{"formula": "N on Si's site near the interface of pseudomorphic Si0.75Ge0.25 on Si(001)", "case": "3.1 Å into the Si0.75Ge0.25 from interface 1, at a site bonded to 4 Si", "xc": "HSE06", "remark": "one site in one model; this method missed its lab check", "transition level above valence band of Si (0/-1) [eV]": 0.85, "transition level below conduction band of Si (0/-1) [eV]": 0.28}
{"formula": "α-cristobalite SiO2(101) with 4.9 single silanols per nm²", "case": "etch step (*CH2)Si(CH3)3 + HF(g) → *CH3 + SiF(CH3)3(g) (HF breaking the last Si-C back bond), 1.63 nm² cell", "xc": "HSE06-D3(BJ)//r²SCAN+rVV10 with a ωB97M-V cluster correction", "remark": "r2SCAN+rVV10 missed its lab check on barriers", "activation barrier (from the adsorbed state) [eV]": 1.48, "transition-state energy (relative to the separated reactants) [eV]": 0.86, "reverse barrier (from the adsorbed products) [eV]": 2.70}